Computed values

r2SCAN+U predicts that CrVO4 (chromium vanadate) (P2_1) has a depth of the opposite-spin VBM below the overall VBM of 0.97 eV and an E_CBM(opposite spin) − E_CBM of 0.19 eV.
r2SCAN+U gives ScCrNbO6 (P-31c) a depth of the opposite-spin VBM below the overall VBM of 0.71 eV and an E_CBM(opposite spin) − E_CBM of 1.84 eV.
r2SCAN+rVV10 predicts that Eu2SiSe4 (P21/m) has a depth of the opposite-spin VBM below the overall VBM of 1.89 eV and an E_CBM(opposite spin) − E_CBM of 0.46 eV.
r2SCAN+rVV10 predicts that K2Np2VS6 (C2/m) has a depth of the opposite-spin VBM below the overall VBM of 1.63 eV and an E_CBM(opposite spin) − E_CBM of 0.87 eV.